According to rSCAN, an isolated sheet of TaS2 (bilayer, 180° twist, S on top of S) has a work function of 6.12 eV.
At the r2SCAN level, monoclinic NbWS2Se2 in Pm, No. 6 shows a calculated band gap of 0.00 eV.
According to revTPSS, an isolated sheet of GeC (bilayer, 180° twist, C on top of C) has an ionization potential of 4.68 eV.
According to PET-OMat-S (machine-learned potential), rhombohedral Hf3CN in R-3, No. 148 has a volume of 14.4 Å³ per atom.
According to PBE, SnPbSTe in Pm (4 + 4 superlattice) has a volume of 32.3 Å³ per atom.
At the PBEsol level, cubic FeW in Pm-3m, No. 221 (periodic 1/1 multilayer) shows a density of 15.09 g/cm³, a mean distance to the nearest neighbour of 2.578 Å, a lattice constant a of 2.977 Å, a mean distance from W to its 8 nearest neighbours of 2.578 Å and a mean distance from Fe to its 8 nearest neighbours of 2.578 Å.
At the PBE+D3(BJ) level, a sheet of Pt2STe (two layers, turned 180°, S over Pt) (remark: doubtful) shows a work function of 4.55 eV.
At the optB86b-vdW level, trigonal In3GaTeSeS2 in P3m1, No. 156 (periodic 1/1 multilayer) (remark: doubtful: it includes the strain energy of another functional's geometry) shows a formation energy of -0.49 eV per atom.
At the WC level, Ni2MnFe in P-6m2 (2 + 2 superlattice) shows a density of states within about 0.4 eV of the Fermi level of 1.280 states/eV per atom, a spin polarisation near the Fermi level of -11.74 % and a largest spin moment on one atom of 2.360 μB.
According to PBEsol, orthorhombic TaWSi2C4 in P2221, No. 17 (periodic 2/2 multilayer) has a density of states within about 0.4 eV of the Fermi level of 0.535 states/eV per atom.
According to LAK, tetragonal CuNiMnIn in P4/nmm, No. 129 (periodic 1/1 multilayer) has a net magnetic moment of 1.13 μB per atom.
At the LDA level, orthorhombic MoWGe2Si2 in Aem2, No. 39 (periodic 2/2 multilayer) shows a density of states within about 0.4 eV of the Fermi level of 0.182 states/eV per atom.
At the PBEsol level, orthorhombic ErThAu2 in Pmma, No. 51 (periodic 1/1 multilayer) shows a mean distance from Er to its 7 nearest neighbours of 3.055 Å.
According to PBE+D3(BJ), an isolated sheet of Sb2Se2Te (parallel-stacked bilayer, Se on top of Te) has a binding energy of the two layers of 0.247 J/m².
According to PBEsol, trigonal Cd4TeSSe2 in P3m1, No. 156 (periodic 1/1 multilayer) has a formation energy of -0.50 eV per atom.
According to PBEsol, vacancy-ordered double perovskite Cs2SnBr6 in Fm-3m has a formation energy of -1.41 eV per atom.